Calculated properties

crystal, symmetry, functional, result
Sr₃LaMnCrO₈, Amm2, r²SCAN+U, net moment 0.00 μB per atom
GaTiV3Se8, R3m, r²SCAN, net moment 0.46 μB per atom
CsI₄, P2₁/c, r²SCAN+rVV10, electron mass (at 17° from a) 5.6 m_e; electron mass (along b) 12 m_e
ZrIr₂In₇, I4/mmm, r²SCAN, absorption of a small sphere in water (400 to 700 nm) 15 μm²/μm³; absorption of a small sphere in water (700 to 1350 nm) 6.5 μm²/μm³